{"compound": "AlIn4AsSb4", "space_group": "R3m", "method": "HISS", "average electron effective mass [m_0]": 0.05}
{"compound": "GaAl3Sb3P", "space_group": "R3m", "method": "PBEsol", "average electron effective mass [m_0]": 0.13}